Relaxed structures from a DFT study of randomly placed Co atoms on Si sites in Co2Si (Pnma); 6.2 per 100 lattice sites, or 19% of the Si sites, begun with parallel moments

They can include metastable forms, forms that only their symmetry keeps from distorting, and reference structures, such as a clean host or a free molecule. Many lattices were held, and may come from another functional. Learned potentials proposed many of the starting structures, and made any amorphous part.

A periodic cell (140 Co and 52 Si atoms, net moment 100.5 μB), relaxed in PBEsol with the lattice free:
192
Lattice="-9.5727 -3.687 -6.9762 -9.5928 3.6866 7.0038 0.0103 11.0604 -6.9901" pbc="T T T"
Co -11.771 8.279 -11.977
Si -8.094 6.468 -11.19
Co -10.382 6.442 -10.91
Co -8.749 4.61 -10.021
Co -13.546 8.289 -10.033
Co -8.729 8.294 -10.01
Si -11.034 4.598 -9.733
Si -11.012 8.28 -9.732
Co -6.238 8.29 -9.714
Co -7.384 2.755 -8.916
Co -12.159 6.446 -8.93
Co -7.378 6.418 -8.924
Co -5.01 6.44 -8.566
Co -5.005 10.141 -8.567
Co -9.766 2.754 -8.502
Co -9.773 6.446 -8.517
Co -14.582 10.111 -8.535
Co -9.788 10.175 -8.533
Si -8.628 0.904 -7.715
Si -13.428 4.622 -7.729
Si -8.656 4.61 -7.696
Si -13.435 8.291 -7.723
Si -8.639 8.291 -7.717
Co -3.878 8.288 -7.745
Co -11.157 0.905 -7.418
Co -11.137 4.594 -7.429
Co -6.352 4.608 -7.433
Co -15.914 8.296 -7.4
Co -11.132 8.317 -7.426
Co -6.346 8.292 -7.424
Co -8.007 -0.927 -6.528
Co -12.8 2.786 -6.542
Co -8.018 2.759 -6.536
Co -3.21 6.433 -6.533
Co -12.791 6.454 -6.54
Co -8.012 6.452 -6.543
Co -17.595 10.132 -6.51
Co -12.813 10.135 -6.541
Co -8.012 10.142 -6.532
Co -3.218 10.151 -6.535
Si -5.728 2.752 -6.263
Si -5.702 10.127 -6.269
Si -10.489 -0.94 -6.232
Si -10.524 2.756 -6.227
Si -15.328 6.448 -6.214
Co -10.476 6.457 -6.221
Si -5.727 6.455 -6.24
Si -15.291 10.144 -6.232
Si -0.927 10.133 -6.232
Si -10.542 10.155 -6.218
Co -9.38 0.911 -5.46
Co -4.592 4.598 -5.455
Co -9.379 -2.773 -5.423
Co -14.121 0.987 -5.356
Co -14.145 4.577 -5.408
Co -9.346 4.617 -5.389
Co -14.144 8.322 -5.404
Co -9.345 8.309 -5.396
Co -4.582 8.293 -5.446
Co -11.742 4.677 -5.076
Co -11.749 8.245 -5.073
Co -6.981 8.331 -5.051
Co -6.954 12.018 -5.082
Co -11.748 0.903 -5.035
Co -6.998 0.913 -5.021
Co -16.553 4.575 -5.038
Co -6.975 4.582 -5.046
Co -2.202 4.606 -5.029
Co -16.562 8.318 -5.031
Co -2.197 8.288 -5.029
Co -16.555 11.975 -5.02
Co -11.767 12.016 -5.032
Co -8.12 6.46 -4.252
Si -12.885 -0.915 -4.185
Si -8.096 -0.943 -4.208
Si -3.311 2.75 -4.212
Co -12.846 2.781 -4.217
Si -8.112 2.751 -4.229
Co -17.68 6.44 -4.226
Si -3.339 6.445 -4.228
Si -12.905 6.455 -4.211
Co -12.88 10.135 -4.227
Si -3.323 10.123 -4.218
Si -8.089 10.186 -4.201
Co -5.628 6.454 -3.953
Co -10.389 -0.939 -3.92
Co -5.594 -0.909 -3.943
Co -15.165 2.767 -3.908
Co -10.398 2.787 -3.939
Co -5.611 2.76 -3.948
Co -15.194 6.443 -3.935
Co -0.812 6.445 -3.924
Co -10.402 6.464 -3.892
Co -15.183 10.11 -3.91
Co -10.4 10.144 -3.932
Co -5.615 10.128 -3.943
Co -8.772 0.919 -3.053
Co -3.962 4.603 -3.051
Co -3.969 8.288 -3.054
Co -13.544 12 -3.056
Co -13.534 0.92 -3.008
Co -3.954 0.925 -3.025
Co -18.346 4.587 -3.012
Co -13.555 4.632 -3.02
Co -8.757 4.596 -3.037
Co -13.561 8.276 -3.016
Co -8.763 8.325 -3.04
Co -8.763 11.993 -3.027
Si -6.261 0.928 -2.778
Si -11.069 4.602 -2.757
Si -6.248 4.622 -2.77
Si -1.473 4.605 -2.759
Si -15.87 8.247 -2.753
Si -6.276 8.28 -2.78
Si -15.825 0.934 -2.722
Co -11.066 0.93 -2.727
Si -15.852 4.625 -2.744
Si -11.07 8.328 -2.748
Si -11.061 11.962 -2.749
Co -6.273 11.986 -2.737
Co -7.384 2.764 -1.964
Co -7.395 6.457 -1.951
Co -12.18 -0.953 -1.919
Co -2.616 -0.977 -1.888
Co -7.39 -0.892 -1.919
Co -16.956 2.76 -1.948
Co -12.19 2.794 -1.903
Co -2.622 2.814 -1.882
Co -2.601 6.42 -1.94
Co -12.159 6.458 -1.942
Co -7.385 10.114 -1.927
Co -12.203 10.173 -1.886
Co -9.793 2.746 -1.552
Co -5.017 2.748 -1.562
Co -0.213 2.724 -1.57
Co -4.995 6.48 -1.573
Co -5.007 10.168 -1.551
Co -14.568 2.766 -1.502
Co -14.561 6.448 -1.512
Co -9.776 6.461 -1.518
Co -9.779 10.136 -1.516
Co -9.801 13.858 -1.547
Si -18.238 0.923 -0.703
Si -13.415 0.922 -0.726
Si -8.655 0.934 -0.729
Si -3.849 0.941 -0.726
Si -13.438 4.617 -0.699
Si -8.656 4.618 -0.733
Co -3.911 4.605 -0.723
Si -13.434 8.277 -0.704
Si -8.641 8.285 -0.721
Si -8.615 11.984 -0.742
Co -6.375 4.629 -0.462
Co -15.948 0.921 -0.415
Co -11.139 0.932 -0.423
Co -6.353 0.92 -0.444
Co -1.565 0.917 -0.413
Co -15.946 4.598 -0.432
Co -11.144 4.616 -0.435
Co -11.152 8.293 -0.431
Co -6.342 8.298 -0.444
Co -11.162 11.982 -0.411
Co -7.986 2.779 0.436
Co -8.03 10.133 0.445
Co -12.812 2.767 0.476
Co -3.215 2.753 0.484
Co -12.801 6.451 0.478
Co -7.994 6.452 0.458
Si -10.516 2.78 0.747
Si -5.687 6.439 0.716
Si -15.32 2.763 0.76
Co -5.674 2.792 0.755
Si -10.522 6.457 0.751
Si -10.515 10.127 0.765
Co -9.386 0.934 1.544
Co -9.383 4.611 1.545
Co -14.155 0.891 1.573
Co -4.589 0.898 1.561
Co -14.188 4.608 1.559
Co -9.374 8.312 1.579
Co -9.371 11.946 1.569
Co -6.966 4.586 1.936
Co -11.773 4.616 1.959
Si -12.88 2.804 2.792
Si -8.088 2.75 2.769
Si -8.128 6.441 2.765
Co -10.394 2.757 3.073
Co -5.62 2.788 3.066
Co -10.415 6.458 3.06
Co -8.775 4.602 3.936
Co -11.084 4.608 4.276
Co -7.403 2.796 5.07

A periodic cell (140 Co and 52 Si atoms, net moment 99.3 μB), relaxed in PBEsol with the lattice free:
192
Lattice="4.7934 -11.045 -0.0161 9.5871 7.3635 -0.0337 -0.0485 -0.0008 13.9904" pbc="T T T"
Co 6.362 -8.287 0.439
Co 6.361 -4.607 0.435
Co 11.154 -4.606 0.408
Co 1.576 -0.927 0.435
Co 11.18 -0.913 0.368
Co 6.345 2.748 0.444
Co 11.174 2.769 0.386
Co 6.353 -0.915 0.454
Co 3.88 -8.282 0.736
Si 3.865 -4.573 0.717
Si 8.645 -4.626 0.709
Si 3.861 -0.914 0.744
Si 8.654 -0.931 0.655
Si 8.643 2.774 0.69
Si 8.644 6.433 0.696
Si 3.853 2.744 0.761
Co 4.988 -10.161 1.536
Co 9.789 -6.484 1.544
Co 4.99 -6.405 1.55
Co 9.782 -2.772 1.47
Co 9.803 0.93 1.455
Co 9.778 4.6 1.483
Co 5.005 -2.721 1.568
Co 5.041 0.911 1.64
Co 7.439 0.915 1.839
Co 7.403 -2.779 1.898
Co 12.188 -2.739 1.867
Co 12.192 0.902 1.871
Co 7.381 4.618 1.898
Co 7.372 -6.45 1.961
Co 2.581 -2.748 1.958
Co 2.581 0.915 1.963
Si 6.199 -8.282 2.727
Si 11.02 -4.601 2.705
Si 11.084 -0.918 2.687
Si 11.026 2.759 2.684
Si 6.262 -4.585 2.761
Si 1.423 -0.927 2.755
Co 6.362 -0.896 2.813
Co 6.293 2.724 2.764
Co 8.817 -0.926 2.946
Co 3.937 -8.286 3.039
Co 3.949 -4.597 3.027
Co 8.74 -4.608 3.022
Co 8.752 2.756 2.99
Co 8.728 6.443 3.012
Co 3.992 -0.914 3.059
Co 3.973 2.753 3.071
Co 5.598 -10.119 3.929
Co 5.611 -6.434 3.939
Co 10.387 -6.434 3.918
Co 10.366 -2.754 3.871
Co 10.345 0.915 3.867
Co 10.372 4.59 3.893
Co 5.596 -2.77 3.95
Co 5.535 0.916 4.001
Si 3.308 -6.448 4.2
Si 8.11 -6.438 4.23
Si 3.316 -2.761 4.233
Si 12.895 -2.76 4.174
Co 8.045 -2.722 4.208
Si 3.261 0.924 4.243
Co 7.985 0.887 4.15
Si 8.069 4.578 4.161
Co 6.965 -8.271 5.015
Co 2.163 -4.612 4.994
Co 11.763 -4.596 4.97
Co 2.164 -0.929 5.012
Co 11.76 -0.918 4.979
Co 6.931 -4.579 5.093
Co 6.944 2.773 5.068
Co 6.887 -0.953 5.168
Co 9.302 -0.922 5.309
Co 4.577 -8.284 5.439
Co 4.54 -4.639 5.408
Co 9.344 -4.564 5.397
Co 9.345 2.708 5.37
Co 9.349 6.446 5.396
Co 4.529 -0.892 5.471
Co 4.56 2.773 5.485
Si 5.683 -10.133 6.242
Si 10.478 -6.434 6.229
Si 10.477 -2.743 6.182
Si 10.488 0.901 6.179
Si 10.465 4.605 6.189
Si 5.672 -6.442 6.274
Co 5.645 -2.789 6.262
Si 5.701 0.942 6.304
Co 3.182 -6.461 6.512
Co 7.976 -6.431 6.538
Co 7.969 -2.759 6.548
Co 3.175 -2.743 6.527
Co 12.776 -2.741 6.481
Co 7.992 0.9 6.508
Co 8.001 4.589 6.488
Co 3.18 0.929 6.557
Co 6.32 -8.284 7.431
Co 11.14 -4.593 7.364
Co 1.524 -0.926 7.413
Co 11.122 -0.927 7.379
Co 11.152 2.763 7.363
Co 6.353 -4.631 7.459
Co 6.306 -0.916 7.484
Co 6.339 2.782 7.46
Si 8.64 2.746 7.648
Si 3.826 -8.279 7.703
Co 3.883 -4.599 7.713
Si 8.641 -4.608 7.729
Si 8.623 -0.924 7.704
Si 3.807 2.782 7.745
Co 8.642 6.45 7.717
Si 3.803 -0.917 7.751
Co 9.773 -2.787 8.516
Co 4.955 0.944 8.535
Co 9.756 0.918 8.467
Co 9.803 4.6 8.524
Co 4.997 -10.123 8.569
Co 4.969 -6.472 8.555
Co 9.787 -6.41 8.555
Co 4.983 -2.74 8.574
Co 12.182 -2.77 8.841
Co 7.41 4.62 8.833
Co 2.601 -2.818 8.881
Co 7.363 0.917 8.9
Co 12.167 0.943 8.869
Co 2.576 0.963 8.945
Co 7.366 -6.446 8.964
Co 7.358 -2.77 8.959
Co 11.056 -4.61 9.695
Co 1.46 -0.925 9.716
Si 11.019 -0.913 9.684
Si 11.055 2.746 9.696
Si 6.228 -8.271 9.765
Si 6.192 -4.607 9.753
Si 6.266 -0.896 9.803
Si 6.296 2.754 9.793
Co 3.927 -8.286 10.027
Co 3.922 -4.603 10.043
Co 8.759 -4.611 10.042
Co 3.944 -0.914 10.043
Co 8.741 -0.933 10.002
Co 8.764 2.764 9.968
Co 8.757 6.46 10.013
Co 3.971 2.761 10.054
Co 5.582 -10.12 10.934
Co 10.383 -6.457 10.92
Co 5.588 -2.758 10.944
Co 10.386 -2.74 10.893
Co 5.581 0.925 10.942
Co 10.373 0.919 10.868
Co 10.372 4.584 10.888
Co 5.595 -6.444 10.952
Si 8.106 -6.455 11.238
Si 3.316 -6.442 11.214
Si 8.107 -2.763 11.213
Si 12.857 -2.761 11.164
Si 3.289 -2.741 11.212
Si 3.292 0.912 11.23
Co 8.07 0.929 11.195
Co 8.046 4.604 11.177
Co 6.965 -8.292 12.023
Co 2.18 -4.602 12.014
Co 6.968 -4.606 12.005
Co 11.733 -4.576 12.006
Co 2.155 -0.917 12.044
Co 11.762 -0.907 11.971
Co 6.957 -0.944 12.06
Co 6.936 2.762 12.073
Co 9.32 2.766 12.332
Co 4.557 -8.288 12.419
Co 4.574 -4.589 12.441
Co 9.357 -4.612 12.437
Co 9.354 -0.89 12.384
Co 9.331 6.402 12.385
Co 4.559 -0.92 12.459
Co 4.55 2.749 12.475
Si 10.489 -6.447 13.232
Si 10.489 -2.76 13.205
Si 5.708 0.907 13.238
Si 10.496 0.94 13.17
Si 10.477 4.596 13.205
Si 5.666 -10.118 13.257
Si 5.669 -6.457 13.261
Si 5.693 -2.763 13.259
Co 7.963 -6.458 13.538
Co 3.192 -6.419 13.521
Co 3.177 -2.754 13.533
Co 7.983 -2.778 13.506
Co 12.78 -2.779 13.48
Co 8.005 0.927 13.494
Co 7.982 4.599 13.5
Co 3.169 0.92 13.556

A periodic cell (140 Co and 52 Si atoms, net moment 97.8 μB), relaxed in PBEsol with the lattice free:
192
Lattice="-9.5791 -7.3742 -0.0194 -9.5806 7.3762 -0.0196 -0.0283 0.0001 -13.9774" pbc="T T T"
Co -12.796 -4.602 -13.581
Co -17.641 -0.926 -13.566
Co -12.819 -0.932 -13.573
Co -8.061 2.761 -13.551
Co -8.001 -4.635 -13.544
Co -8.016 -0.901 -13.543
Co -3.247 -0.893 -13.54
Co -12.818 2.75 -13.544
Co -10.476 -4.604 -13.265
Si -15.358 -0.938 -13.264
Si -10.521 -0.932 -13.292
Si -5.726 -0.911 -13.264
Co -15.272 2.79 -13.271
Si -5.764 2.762 -13.253
Si -10.531 2.748 -13.246
Co -10.524 6.459 -13.243
Co -14.188 -2.773 -12.488
Co -14.187 0.883 -12.46
Co -9.417 0.913 -12.461
Co -4.618 0.939 -12.452
Co -9.356 -6.48 -12.356
Co -9.373 -2.734 -12.421
Co -4.58 -2.727 -12.418
Co -9.374 4.614 -12.404
Co -11.765 -2.81 -12.077
Co -6.967 -2.783 -12.069
Co -2.175 0.932 -12.098
Co -16.54 0.97 -12.093
Co -6.996 4.563 -12.055
Co -11.805 0.917 -12.036
Co -7.013 0.92 -12.027
Co -11.765 4.656 -12.045
Si -12.921 -4.609 -11.261
Si -12.915 -0.947 -11.265
Si -12.947 2.773 -11.262
Si -8.107 -4.599 -11.22
Co -17.664 -0.926 -11.246
Si -8.133 -0.911 -11.231
Si -3.325 -0.899 -11.213
Si -8.149 2.741 -11.235
Co -15.21 -0.949 -10.966
Co -10.437 -0.929 -10.963
Co -10.411 -4.61 -10.943
Co -5.621 -0.911 -10.944
Co -15.232 2.785 -10.946
Co -10.443 2.77 -10.946
Co -5.627 2.758 -10.938
Co -10.401 6.465 -10.929
Co -13.564 -2.769 -10.069
Co -8.737 -2.752 -10.062
Co -13.573 0.911 -10.085
Co -8.743 -6.428 -10.025
Co -3.957 -2.759 -10.035
Co -8.764 0.919 -10.042
Co -3.967 0.932 -10.048
Co -8.748 4.585 -10.047
Co -15.882 0.916 -9.756
Si -11.058 0.918 -9.777
Si -6.251 0.922 -9.753
Si -6.29 4.595 -9.774
Si -11.018 -2.762 -9.75
Si -6.249 -2.735 -9.746
Si -1.473 0.934 -9.74
Si -11.022 4.604 -9.729
Co -12.178 -4.602 -8.984
Co -2.59 -0.913 -8.959
Co -7.416 -4.533 -8.899
Co -17.006 -0.985 -8.904
Co -12.207 -0.892 -8.948
Co -7.403 -0.945 -8.932
Co -12.21 2.726 -8.944
Co -7.409 2.785 -8.925
Co -9.791 -4.625 -8.556
Co -14.614 -0.916 -8.624
Co -9.797 -0.89 -8.575
Co -9.802 2.728 -8.561
Co -14.608 2.763 -8.607
Co -4.984 -0.912 -8.531
Co -4.991 2.76 -8.536
Co -9.791 6.477 -8.549
Si -13.441 -2.776 -7.767
Co -13.468 0.92 -7.774
Si -8.634 -6.447 -7.726
Si -3.864 -2.752 -7.73
Co -8.687 -2.749 -7.746
Si -8.641 0.92 -7.734
Si -3.844 0.926 -7.734
Co -8.686 4.592 -7.734
Co -11.166 -2.76 -7.466
Co -6.365 0.921 -7.455
Co -11.168 4.609 -7.452
Co -6.378 -2.759 -7.428
Co -15.938 0.924 -7.446
Co -11.178 0.919 -7.438
Co -1.569 0.924 -7.428
Co -6.378 4.611 -7.439
Co -12.81 -4.606 -6.572
Co -17.597 -0.906 -6.551
Co -12.809 -0.945 -6.573
Co -12.809 2.785 -6.564
Co -8.016 -4.613 -6.541
Co -8.024 -0.904 -6.543
Co -3.23 -0.915 -6.542
Co -8.023 2.743 -6.535
Si -10.518 -4.587 -6.291
Si -15.286 -0.904 -6.295
Si -10.505 -0.942 -6.289
Si -5.746 -0.91 -6.26
Si -15.295 2.756 -6.288
Si -10.505 2.784 -6.286
Si -5.74 2.755 -6.27
Si -10.517 6.44 -6.287
Co -9.412 -6.452 -5.472
Co -14.2 -2.77 -5.503
Co -9.396 -2.764 -5.451
Co -4.622 -2.758 -5.476
Co -14.186 0.926 -5.461
Co -9.417 0.924 -5.478
Co -4.619 0.923 -5.465
Co -9.395 4.611 -5.447
Co -16.601 0.935 -5.053
Co -11.804 0.927 -5.061
Co -11.792 4.61 -5.062
Co -7.001 4.617 -5.056
Co -11.807 -2.763 -5.046
Co -7.005 -2.771 -5.038
Co -7.021 0.914 -5.045
Co -2.228 0.921 -5.045
Si -12.947 -4.612 -4.282
Si -12.929 -0.915 -4.264
Si -8.148 -4.61 -4.241
Si -17.689 -0.924 -4.234
Si -8.146 -0.921 -4.246
Si -3.337 -0.932 -4.238
Si -12.899 2.779 -4.241
Si -8.105 2.773 -4.225
Co -10.431 -4.61 -3.984
Co -15.211 -0.905 -3.979
Co -10.432 -0.917 -3.981
Co -5.632 -0.925 -3.962
Co -15.201 2.777 -3.975
Co -10.41 2.752 -3.968
Co -5.644 2.751 -3.964
Co -10.416 6.464 -3.973
Co -8.773 -6.447 -3.052
Co -13.575 -2.765 -3.103
Co -8.753 -2.763 -3.074
Co -3.972 -2.763 -3.064
Co -13.559 0.927 -3.072
Co -8.765 0.921 -3.065
Co -3.977 0.919 -3.068
Co -8.785 4.605 -3.075
Si -11.022 -2.762 -2.788
Si -6.25 -2.762 -2.761
Si -15.853 0.937 -2.807
Si -11.046 0.919 -2.791
Si -6.266 0.909 -2.785
Si -1.492 0.924 -2.802
Co -11.087 4.602 -2.751
Co -6.292 4.614 -2.76
Co -12.185 -4.603 -2.013
Co -16.985 -0.886 -1.962
Co -12.182 -0.921 -2
Co -7.412 -0.949 -1.958
Co -7.418 -4.574 -1.936
Co -2.633 -0.923 -1.915
Co -7.398 2.736 -1.95
Co -12.214 2.757 -1.929
Co -9.802 -4.633 -1.597
Co -14.597 -0.957 -1.6
Co -9.789 -0.894 -1.585
Co -5.005 -0.891 -1.565
Co -14.595 2.737 -1.6
Co -9.808 2.801 -1.583
Co -5.014 2.806 -1.584
Co -9.822 6.412 -1.605
Si -13.44 -2.763 -0.793
Co -8.688 -2.775 -0.752
Co -3.881 -2.769 -0.76
Si -8.648 0.924 -0.754
Si -3.884 0.953 -0.759
Si -8.649 4.618 -0.762
Si -8.723 -6.466 -0.714
Si -13.462 0.911 -0.745
Co -11.158 -2.76 -0.49
Co -6.383 -2.74 -0.462
Co -15.959 0.904 -0.485
Co -11.156 0.921 -0.479
Co -6.355 0.934 -0.466
Co -1.588 0.926 -0.478
Co -6.362 4.604 -0.458
Co -11.163 4.59 -0.44
